With DFT-r2SCAN, we obtain for PdGaAl intermetallic [F-43m, cubic] an average energy of the filled Pd d states of -4.14 eV. With DFT-r2SCAN, we obtain for Gd₂Pd₂In intermetallic [P4/mbm, tetragonal] an average energy of the filled Pd d states of -3.38 eV.